DFT results

According to r²SCAN, tetragonal Ti$_{5}$Zn$_{2}$Ga in I4/mmm has a C11 of 167 GPa, a C12 of 93.8 GPa, a C13 of 88.8 GPa, a C33 of 159 GPa, a C44 of 99.7 GPa and a C66 of 86.2 GPa.
At the r²SCAN level, rhombohedral BaMg$_{2}$V$_{2}$O$_{8}$ in R$\bar{3}$ shows a C15 of 5.4 GPa.
According to r²SCAN, cubic La$_{6}$In$_{2}$N in Fm$\bar{3}$m has a C11 of 79.5 GPa, a C12 of 23.4 GPa and a C44 of 29.8 GPa.
At the r²SCAN level, tetragonal CaPdN in P4$_{2}$/mmc shows a C11 of 285 GPa, a C12 of 85.1 GPa, a C13 of 46.2 GPa, a C33 of 117 GPa, a C44 of 32.8 GPa and a C66 of 27.5 GPa.
At the r²SCAN level, tetragonal TiNiZn$_{5}$ in P4/mmm shows a C11 of 204 GPa, a C12 of 29.7 GPa, a C13 of 94.9 GPa, a C33 of 155 GPa, a C44 of 80.9 GPa and a C66 of 36.0 GPa.
According to r²SCAN, orthorhombic Sc$_{6}$Mg$_{5}$Ag in Cmmm has a C11 of 121 GPa, a C12 of 2.5 GPa, a C13 of 44.5 GPa, a C22 of 119 GPa, a C23 of 45.9 GPa and a C33 of 75.9 GPa.
At the r²SCAN level, cubic K$_{2}$SiF$_{6}$ shows a C11 of 39.0 GPa, a C12 of 17.5 GPa and a C44 of 12.5 GPa.
According to r²SCAN, monoclinic RbZn(SO$_{4}$)Cl in P2$_{1}$/c has a C44 of 15.1 GPa, a C55 of 8.5 GPa, a C66 of 14.1 GPa, a C15 of 1.9 GPa, a C25 of 1.8 GPa and a C35 of 7.1 GPa.
At the r²SCAN level, tetragonal Nb$_{2}$RhPt in I4/mmm shows a C11 of 308 GPa, a C12 of 244 GPa, a C13 of 166 GPa, a C33 of 429 GPa, a C44 of 134 GPa and a C66 of 155 GPa.
According to r²SCAN, triclinic Mg$_{2}$ZnSi$_{2}$ in P$\bar{1}$ has a C44 of 48.3 GPa, a C55 of 16.7 GPa, a C66 of 24.6 GPa, a C14 of -10.0 GPa, a C15 of 10.7 GPa and a C16 of 14.8 GPa.
According to r²SCAN, monoclinic Co$_{7}$Sn$_{8}$ in P2/m has a C46 of -7.4 GPa.
According to r²SCAN, orthorhombic SrBiCuS$_{3}$ in Cmcm (remark: elastically unstable) has a C44 of -6.0 GPa, a C55 of 26.1 GPa and a C66 of 43.1 GPa.
According to r²SCAN, Li4P4O8N4H4·4H2O in P-1 has a C45 of -2.6 GPa, a C46 of -0.7 GPa and a C56 of 2.4 GPa.
According to r²SCAN, orthorhombic Cr$_{2}$CoNi in Pmmm has a C44 of 119 GPa, a C55 of 165 GPa and a C66 of 120 GPa.
According to r²SCAN, orthorhombic TiNb$_{3}$C$_{4}$ in Cmmm has a C44 of 186 GPa, a C55 of 256 GPa and a C66 of 184 GPa.
At the r²SCAN+rVV10 level, tetragonal BiF$_{5}$ in I4/m shows a C16 of 2.5 GPa.